Computed values

Within DFT-r2SCAN, Au3AgSr2As4 (P-4m2, no. 115) is found to have a unscreened plasma energy of free electrons of 3.79 eV, a least unscreened plasma energy over polarisations of 2.56 eV, a lowest plasmon of 12.95 eV, a sunlight absorbed by an opaque piece of 52 %, a daylight through a 10 nm film of 38 % and a width of hyperbolic range of 0.00 eV.

Within DFT-HSE06, Zn2MgS3 (Imm2, no. 44) is found to have a calculated least direct gap of 3.70 eV and a calculated band gap with spin-orbit coupling of 3.68 eV.